Calculated properties

Within transition-state theory on rev-vdW-DF2//r²SCAN+rVV10, MoCl5 adsorbed on a full inhibitor layer of phenylphosphonic acid (bound by PhPO3H2 → PC6H6O3* + ½ H2; 4.5 per nm²), less one molecule per cell, on clean TiN(100) (1.78 nm² periodic slab, gas held at 10 Pa) (remark: not checked against measurements; each molecule is taken to wait as the bound ion; the adsorbed precursor is ionized, so this holds only at about one per cell; with estimated vibrations) is found to have a log10(θ) at adsorption-desorption equilibrium for the intact molecule, 400 °C, reactions ignored of -1.5.
HfCl4 adsorbed on a full inhibitor layer of isopropanol (bound by iPrOH + OH* → C3H7O* + H2O; 5.0 per nm²) on amorphous HfO2 film surface with an areal OH density of 6.7/nm² (surface cell area 1.19 nm²) was studied in transition-state theory on HSE06-D3(BJ)//r²SCAN+rVV10 (remark: not checked against measurements; one patch of a glass that a learned potential made; with estimated vibrations), where its log10 of the molecular desorption rate constant in s⁻¹ at 150 °C equals 10.9, its log10 of the molecular desorption rate constant in s⁻¹ at 250 °C equals 12.0 and its log10 of the molecular desorption rate constant in s⁻¹ at 350 °C equals 12.7.